DFT results

At the r²SCAN level, a pair made of Cu replacing Ga and H in an interstitial position (Cu(Ga)–Hᵢ) in zinc-blende GaAs (charge -1) shows a Bader charge of As (one atom 2.4 Å from the defect's centre) of -0.28 e, a Bader charge of As (mean over 3 atoms 2.6 Å from the defect's centre) of -0.61 e, a Bader charge of Ga (mean over 3 atoms 3.8 Å from the defect's centre) of 0.66 e, a Bader charge of Ga (mean over 4 atoms 4.0 Å from the defect's centre) of 0.66 e and a Bader charge of Ga (mean over 3 atoms 4.3 Å from the defect's centre) of 0.66 e.